First-principles data

| compound | system | method | remark | average Born effective charge of Sr along the a axis [e] | bb component of the Born effective charge tensor averaged over Sr sites [e] | average Born effective charge of Sr along the c axis [e] | average Born effective charge of Zr along the a axis [e] | bb component of the Born effective charge tensor averaged over Zr sites [e] | average Born effective charge of Zr along the c axis [e] |
|---|---|---|---|---|---|---|---|---|---|
| 8-formula-unit SrZrO$_3$ perovskite supercell with 1 Nb substituted for Zr and 1 N for O | most favorable arrangement found, cell and ions relaxed, space group P1, referred to pseudo-cubic axes a ≤ b ≤ c | PBEsol on r2SCAN+rVV10 geometries | not checked against measurements | 2.46 | 2.52 | 2.51 | 6.03 | 6.01 | 6.07 |